Within r2SCAN ΔSCF, an O atom (bonded to 1 Al at 2.14 Å, 2 Ti at 2.19 to 2.42 Å and 2 Hf at 2.20 to 2.32 Å; bonded to the added Al; 1.4 Å outside the electrode's outer plane that the polarization points towards) at Al on Ti's site (in the electrode's outer plane that the polarization points towards) in a stack of TiN(111)/orthorhombic Hf0.5Zr0.5O2/TiN(111) stack with 5.6 additional O atoms per nm² (remark: atoms' shifts narrowly missed their lab check; one small model of the interface; the oxide has a head-to-head domain wall) is found to have an O 1s chemical shift relative to the same atom in the absence of the defect of 0.06 eV.

Within r2SCAN ΔSCF on r2SCAN+rVV10 geometries, a C atom (bonded to 3 H and C) of intact adsorbed BuOH on amorphous HfO2 with 6.7 OH per nm² (coverage 0.84 per nm²) (remark: not checked against measurements; one small patch, and a learned potential made the glass) is found to have a core-level C 1s binding-energy shift (relative to C bonded to 3 H and C in gaseous BuOH) of -0.88 eV, an initial-state part of the C 1s shift (relative to C bonded to 3 H and C in gaseous BuOH) of 0.44 eV and a final-state (screening) part of the C 1s shift (relative to C bonded to 3 H and C in gaseous BuOH) of -1.32 eV.

Within collision-limit rate theory on PW6B95-D3(BJ)//ωB97X-D3(BJ), the gas-phase ligand exchange RhCl(CO)2 + Al(N(CH3)2)3 → Rh(N(CH3)2)(CO)2 + Al(N(CH3)2)2Cl (remark: not checked against measurements; no saddle was found, and the real rate may be far lower; the pair may be trapped as a complex) is found to have a log10 k∞ at 100 °C (upper limit, k∞ in cm³ molecule⁻¹ s⁻¹) of -9.6, a log10 k∞ at 200 °C (upper limit, k∞ in cm³ molecule⁻¹ s⁻¹) of -9.6, a log10 k∞ at 300 °C (upper limit, k∞ in cm³ molecule⁻¹ s⁻¹) of -9.5 and a log10 k∞ at 400 °C (upper limit, k∞ in cm³ molecule⁻¹ s⁻¹) of -9.5.

Within optB88-vdW//rev-vdW-DF2, cyclo-CH2CH2CHCHCH/IrAl(110) (Al/Ir termination) (remark: the same calculation in rev-vdW-DF2 missed its lab check) is found to have an E_form using CH4 gas and H2 gas as references of 4.04 eV.

Within r2SCAN+rVV10, one Li atom on free-standing pristine monolayer 1T-TiS2 (at the transition state for passing through) is found to have a deformation energy of the sheet of 2.39 eV.

Within CCSD(T)//PBE0-D3(BJ), the gas-phase reaction Ga(OMe)3 + H2O → Ga(OH)(OMe)2 + MeOH (remark: not checked against measurements; the saddle lies below the separated products; the reactants first form a complex; the barrier from the reactants' complex may be much higher) is found to have a one-step activation enthalpy at 298 K relative to the separated reactants of -33.8 kJ mol⁻¹.

Within rev-vdW-DF2, S-substitutional Hf in freestanding ML 2H-WS2 (remark: a lower bound, as the guest's own compounds aren't counted; not checked against measurements) is found to have a neutral defect formation energy under W-rich conditions, with μ_Hf referenced to hcp Hf of 2.04 eV and a neutral defect formation energy under S-rich conditions, with μ_Hf referenced to hcp Hf of 3.28 eV.

Within r2SCAN ΔSCF on r2SCAN+rVV10 geometries, a surface Si atom (bonded to 4 O, and to O of the adsorbate; 1.5 Å below the adsorbate-free surface's top heavy atom) beside intact adsorbed HCOOH on dried amorphous SiO2, with strained, exposed Si and 1.4 free OH per nm² (coverage 0.69 per nm²) (remark: its lab check passed, but had no case like this; one small patch, and a learned potential made the glass; the surface is metastable, as it has a lower form; at best metastable, as a reacted form is lower) is found to have a Si 2p3/2 BE (vs. E_vac of the adsorbate-free surface, one-point calibration to experiment) of 109.67 eV, a Si 2p3/2 CLS relative to the substrate component of 0.86 eV, an initial-state term of ΔEB(Si 2p3/2) relative to the substrate line of 1.05 eV and a final-state component of the Si 2p3/2 CLS (referenced to the substrate line) of -0.19 eV.

Within HSE, the Cl-for-O substitution in a metal-insulator-metal structure (W(001) electrodes, orthorhombic Hf0.5Zr0.5O2) (distance to the outermost electrode plane 2.3 Å, interface 1, neighbours: 2 Hf, 1 W, sheet density 7.5×10¹³ cm⁻²) (remark: one site in one model) is found to have a number of electrons donated to the metal gate by the defect, Bader partitioning of 0.30 and a chlorine Bader charge of -0.78 e.

Within RPBE//rev-vdW-DF2, the dissociation of adsorbed BN into adsorbed B and N on Si-terminated TaSi2(10-12) (remark: not checked against measurements; the surface itself rearranges) is found to have a surface reaction energy ΔE, each adsorbate in its own cell of -0.13 eV.

Within r²SCAN, an O atom (neighbours Ga at 1.89 Å (which has 5 O), In at 2.09 Å (5 O), In at 2.16 Å (4 O); 2.68 Å from the defect) at an O vacancy (charge +1; the missing O was bonded to 1 In and 2 Ga; nearest metals In at 2.1 Å, Ga at 2.1 Å, Ga at 2.8 Å, Ga at 3.2 Å and Ga at 3.3 Å) in amorphous 1:3:2 indium-gallium-zinc oxide (remark: not checked against measurements; a learned potential made the glass; it may ionize in a larger cell; this form is never the stable one in HSE06) is found to have a ¹⁷O Fermi contact term of -106 MHz, a smallest-magnitude principal value of the ¹⁷O hyperfine tensor of -98.0 MHz, an intermediate-magnitude ¹⁷O A-tensor principal component of -98.0 MHz and a largest-magnitude principal value of the ¹⁷O hyperfine tensor of -122 MHz.

an interstitial O2 molecule in amorphous In-Ga-Zn oxide (In:Ga:Zn = 2:1:3) (at a void-edge site hosting molecular O2 (S = 1) at q = 0, neither O coordinated to a metal, EF = EC, O2 gas reference) was studied in HSE06 (relaxed in HSE06) (remark: a learned potential made the glass; not checked against measurements, and a related check on crystals missed; without dispersion; one site in one model), where its formation energy at charge 0 equals 0.74 eV, its formation energy at charge -1 equals 0.54 eV and its formation energy at charge -2 equals -0.07 eV.

Within harmonic transition-state theory on RPBE//rev-vdW-DF2, the reaction SiCl2I* → SiCl2* + I* on Ni-terminated δ-Ni2Si(100) (axes b < a < c) (remark: a bond is so stretched that an adsorbate may be little more than its pieces) is found to have a base-10 logarithm of the forward reaction rate constant in s⁻¹ at 200 °C of 10.8, a base-10 logarithm of the forward reaction rate constant in s⁻¹ at 300 °C of 11.1 and a base-10 logarithm of the forward reaction rate constant in s⁻¹ at 400 °C of 11.4.

Within r2SCAN+rVV10, the reaction [C5H14NSi]* + AlCl3 → Cl* + [C5H14NSi]AlCl2* at a full inhibitor layer of (dimethylamino)trimethylsilane (bound by SiMe3(NMe2) → SiC5H14N* + ½ H2; 2.0 per nm²) on pristine W(110) (1.48 nm² periodic slab model) (remark: not checked against measurements; other bonds change too) is found to have an energy of the adsorbed products relative to the separated reactants of -2.24 eV.

Within r2SCAN+rVV10//rev-vdW-DF2, the elementary step RhCl3* + AlCl2* → AlCl3* + RhCl2* on Al/Rh-terminated RhAl(110) (remark: this method puts whole depositions too far uphill) is found to have a surface reaction energy ΔE, each adsorbate in its own cell of -0.73 eV.

Within ωB97M-V/SMD//B3LYP-D4, the second intermediate in the aqueous cleavage of the Si-N bond of Si(OH)3-NHCH3 (a cluster model of SiCN) by F⁻ (3 further explicit waters, etchant at 1 mol/L, associative path; at this point: adduct) is found to have a Si–N(leaving group) Wiberg bond index of 0.42, an IAO partial charge of the central Si of 1.88 e, a leaving-nitrogen IAO charge of -0.63 e and a Si-F Wiberg bond order (new bond) of 0.49.

gaseous P(OEt)2 (name: diethoxophosphorus) was studied in ωB97M-V//ωB97X-D3(BJ), where its phosphorus 3p content of the orbital containing the added electron in the relaxed negative ion equals 87 %, its oxygen 2p content of the orbital containing the added electron in the relaxed negative ion equals 6 % and its RMS radius of the excess-electron orbital in the relaxed anion equals 1.8 Å.

Within HSE, arsenic on the molybdenum site (AsMo) in 3R-molybdenum disulfide (R3m) (remark: this method missed its lab check) is found to have a (0/-) acceptor level above the valence band of 0.14 eV and a (0/-) acceptor level below the conduction band of 1.20 eV.

The reaction C2H5* → H* + C2H4(g) (β-hydride elimination; the group's β H atom goes to a surface As atom that is bonded to its site) at the two atoms of one dimer (As-C2H5 and bare As) on otherwise clean GaAs(001)-c(4×4)β (the dimer is the middle one of its block, 1.28 nm² cell) was studied in rev-vdW-DF2//r2SCAN+rVV10 (remark: not checked against measurements; other bonds change too), where its reaction energy including product desorption equals 1.62 eV, its surface reaction energy excluding product desorption equals 1.49 eV and its energy needed to release the adsorbed product into the gas phase equals 0.13 eV.

Within ωB97M-V//ωB97X-D3(BJ), the reaction GeH2(OH2)(g) → GeH2(g) + H2O(g) (remark: not checked against measurements) is found to have a bond dissociation energy at 0 K of 0.48 eV.

the dissociation of SiI2OC(CH3)(CHC(CH3)(O))* into SiIOC(CH3)(CHC(CH3)(O))* and I* on Si-terminated RhSi(011) (MnP structure, b < a < c setting) was studied in rev-vdW-DF2 (remark: this method missed its lab check; the barrier may be too low, as DFT didn't follow the whole path), where its activation energy (Ea) relative to the adsorbed reactant state equals 0.37 eV.

Within r²SCAN, an interstitial nickel atom (Ni_i) in corundum (alumina) (defect charge of 0) is found to have a Bader charge of one O atom 3.9 Å from the defect center of -1.68 e, a Bader charge of one O atom 4.0 Å from the defect center of -1.68 e and a Bader charge of one Al atom 4.8 Å from the defect center of 2.52 e.

Within harmonic transition-state theory on optB88-vdW//rev-vdW-DF2, the reaction CH2NC(CH3)NC* → CHNC(CH3)NC* + H* on Ir(111) (remark: the same calculation in rev-vdW-DF2 missed its lab check on barriers) is found to have a base-10 logarithm of the forward reaction rate constant in s⁻¹ at 200 °C of 8.3, a base-10 logarithm of the forward reaction rate constant in s⁻¹ at 300 °C of 9.1, a base-10 logarithm of the forward reaction rate constant in s⁻¹ at 400 °C of 9.8 and a log10 of the reverse rate constant in s⁻¹ at 300 °C, per site at unit coverages of 7.0.

An O atom (bonded to 2 Ga and 1 Zn; 2.61 Å from the defect) at interstitial H (charge -1; as H on metal; nearest metals Zn at 1.8 Å, Zn at 2.0 Å, Ga at 2.0 Å, Ga at 2.8 Å and Zn at 3.1 Å) in InGaZnO4 (amorphous, quench rate = 3 K/ps) was studied in r²SCAN (remark: not checked against measurements; a learned potential made the glass; usually not the lowest form at this charge; without the cell's charged background, about 0.2 eV higher per unit of positive charge; with the core hole its sign may differ), where its O 1s binding energy shift in the initial-state approximation, relative to the O mean in the pristine film equals -0.21 eV and its initial-state O 1s core-level shift (CLS) from the same atom's binding energy in the pristine structure equals -0.25 eV.

Within r2SCAN on HSE06 geometries, the oxygen self-interstitial (O_i) in bixbyite indium oxide (Ia-3) (charge +1, spin 1/2, about C1 symmetry, nucleus: O with 1 O at 1.32 Å and 2 In at 2.20 to 2.27 Å, 1.32 Å from the atom with the most spin) is found to have a ¹⁷O nuclear quadrupole coupling e²Qq/h of -14.5 MHz and a N↑ − N↓ in the atom's Voronoi cell of 0.371 electrons.

a free-standing Hf0.5Zr0.5O2 slab (parent phase: polar orthorhombic Pca21, orientation: (001), cation layers: 6) ([001] polar axis, layer-by-layer Hf/Zr ordering, NH3 adsorption on both faces (1 per face per 26 Å²), faces assigned by as-cut polarity) was studied in r2SCAN on r2SCAN+rVV10 geometries (remark: not checked against measurements), where its energy of the uncleaved crystal above the bulk monoclinic phase (space group P21/c) equals 55.3 meV per cation.

the reaction CHC* → C2* + H* on Si-terminated NbSi2(10-12) was studied in optB88-vdW//rev-vdW-DF2 (remark: not checked against measurements), where its surface reaction energy ΔE, each adsorbate in its own cell equals 0.74 eV.

An interstitial nickel atom (Ni_i) in rhombohedral lithium niobate (R3c) was studied in r2SCAN with HSE06 band edges (remark: a lower state may be missing; less sure for a partly filled d or f shell; the host's gap is unsure), where its (4+/2+) transition level above the valence band equals 1.94 eV and its (4+/2+) transition level below the conduction band equals 3.09 eV.

Within r²SCAN, the jump of one host Mo atom into a neighboring Mo vacancy in Mo (Im-3m) (2.73 Å jump with fractional vector 0.5, 0.5, 0.5) (remark: not checked against measurements) is found to have a migration barrier of 1.41 eV.

Within r2SCAN ΔSCF on r2SCAN+rVV10 geometries, a surface Si atom (bonded to H and 3 Si; level with the surface's top heavy atom; one of 12 alike) of H-capped Si(110) with H bonded 1:1 to the top-layer Si atoms is found to have a Si 2p3/2 ionization potential (IP, relative to vacuum, aligned to one experimental line) of 104.13 eV, a Si 2p3/2 CLS relative to the substrate component of 0.24 eV, an initial-state term of ΔEB(Si 2p3/2) relative to the substrate line of -0.11 eV and a final-state component of the Si 2p3/2 CLS (referenced to the substrate line) of 0.35 eV.

the reaction Ru(CH3C(O)CHC(CH2)O)(acac)(CO)2* → Ru(acac)(CO)2* + CH3C(O)CHC(CH2)O* on Ru(0001) (acac: acetylacetonate) was studied in RPBE//rev-vdW-DF2 (remark: no saddle, as the path falls straight to the products), where its energy of the highest point on the proposed path relative to the adsorbed reactant equals 0.61 eV.

Within DFT-LDA, wurtzite-type Al0.83Sc0.17N with indium substituted on 12.5% of the cation sites (stress-free, Al34Sc8In6N48 SQS supercell, one configuration) is found to have a static dielectric tensor component ε11 = ε22 at constant strain (3 ∥ c) of 9.40 and a κ33 (static, fixed strain) of 11.64.